Computed values

* WCoGe2Si2 in P4/mmm, No. 123, neutral antisite tungsten on the germanium sublattice, supercell of 24 atoms: r²SCAN density of states N(E) averaged over approximately EF ± 0.4 eV 0.321 states/eV per atom
* Ru3CoAl4 in P4/mmm, neutral Al vacancy (8-fold site), 32-atom cell: HSE06 density of states N(E) averaged over approximately EF ± 0.4 eV 0.536 states/eV per atom
* BaRhF6 in R-3m, No. 166: GGA-PBEsol density of states N(E) averaged over approximately EF ± 0.4 eV 0.636 states/eV per atom, spin polarization around the Fermi energy -57.83 %, largest single-site spin moment (m_max) 0.578 μ_B
* RuRh2 in I4/mmm, neutral Rh vacancy, 27-atom cell: HSE06 density of states N(E) averaged over approximately EF ± 0.4 eV 0.801 states/eV per atom
* MnFe4Co2Ni in I4/mmm, No. 139, neutral missing manganese atom, supercell of 32 atoms: GGA-PBEsol density of states N(E) averaged over approximately EF ± 0.4 eV 1.076 states/eV per atom, spin polarization around the Fermi energy -31.47 %, net spin magnetisation per cell 65.4 μ_B, largest single-site spin moment (m_max) 2.772 μ_B
* Co8Ga7Ni in Fd-3m, No. 227, distant dopant pair: r2SCAN+rVV10 density of states N(E) averaged over approximately EF ± 0.4 eV 0.603 states/eV per atom, spin polarization around the Fermi energy -5.35 %, net spin magnetisation per cell 10.66 μ_B, largest single-site spin moment (m_max) 1.124 μ_B
* LaAg4Sn in F-43m, No. 216, lead atom occupying a tin lattice site, Pb doping level: 25%: PBEsol+D3 density of states N(E) averaged over approximately EF ± 0.4 eV 0.468 states/eV per atom
* ordered HfPtZn0.5Cd0.5 in P-1, No. 2: GGA-PBEsol density of states N(E) averaged over approximately EF ± 0.4 eV 0.412 states/eV per atom, E_mix (ref. HfPtZn and HfPtCd, both Cmcm) 8.322 meV atom⁻¹
* Sc5Rh2Au in Fmmm, No. 69: GGA-PBEsol density of states N(E) averaged over approximately EF ± 0.4 eV 0.942 states/eV per atom
* G-phase MnAl12, thallium atom occupying an aluminum lattice site, Tl doping level: 4.17%: BLYP density of states N(E) averaged over approximately EF ± 0.4 eV 0.360 states/eV per atom
* Mg2PdBi in P4/mmm, No. 123, neutral missing palladium atom, supercell of 32 atoms: r2SCAN+SOC density of states N(E) averaged over approximately EF ± 0.4 eV 0.343 states/eV per atom
* MoN in P31c, Zn substituting for Mo (site 1 of 2), 1 in 24: r²SCAN density of states N(E) averaged over approximately EF ± 0.4 eV 0.367 states/eV per atom
* Ti4MoCu3 in P4/mmm, No. 123: SOGGA11 density of states N(E) averaged over approximately EF ± 0.4 eV 1.143 states/eV per atom, spin polarization around the Fermi energy 3.30 %, largest single-site spin moment (m_max) 0.491 μ_B
* Ru2Al3 in I4/mmm, Na substituting for Ru, 1 in 10: rev-vdW-DF2 density of states N(E) averaged over approximately EF ± 0.4 eV 0.325 states/eV per atom
* TiTa3W2N6 in P3m1, No. 156: v2-sregTM density of states N(E) averaged over approximately EF ± 0.4 eV 0.361 states/eV per atom, spin polarization around the Fermi energy -6.91 %, largest single-site spin moment (m_max) 0.194 μ_B
* Y2Rh2In in C2/m, No. 12: HISS density of states N(E) averaged over approximately EF ± 0.4 eV 0.455 states/eV per atom
* L21 MnCo2Si, niobium atom occupying a silicon lattice site, 1 of 8 replaced: rVV10 density of states N(E) averaged over approximately EF ± 0.4 eV 0.418 states/eV per atom, spin polarization around the Fermi energy 50.38 %, net spin magnetisation per cell 40.99 μ_B, largest single-site spin moment (m_max) 3.049 μ_B
* TiSn2TaS8 in P2/m: r2SCAN+D3(BJ) density of states N(E) averaged over approximately EF ± 0.4 eV 0.227 states/eV per atom
* V5Se4 in I4/m, No. 87, lanthanum atom occupying a vanadium lattice site (12-fold site), 1 of 15 replaced: HSE06 density of states N(E) averaged over approximately EF ± 0.4 eV 0.491 states/eV per atom
* TiTaNb6 in Amm2, No. 38: TASK density of states N(E) averaged over approximately EF ± 0.4 eV 1.282 states/eV per atom
* Ta2NbWS8 in P-6m2, No. 187, neutral hydrogen at an interstitial site, supercell of 36 atoms: mBEEF density of states N(E) averaged over approximately EF ± 0.4 eV 0.420 states/eV per atom
* Ag3Co3Al2 in Pm, No. 6: HSEsol density of states N(E) averaged over approximately EF ± 0.4 eV 0.308 states/eV per atom, spin polarization around the Fermi energy -7.77 %, largest single-site spin moment (m_max) 2.047 μ_B
* HfMoN in P4/nmm, C substituting for N, 1 in 8: HSE06 density of states N(E) averaged over approximately EF ± 0.4 eV 0.317 states/eV per atom
* Ag3GaAl2 in Pmmn, neutral Ag vacancy (site 1 of 2), 24-atom cell: mBEEF (remark: doubtful) density of states N(E) averaged over approximately EF ± 0.4 eV 0.245 states/eV per atom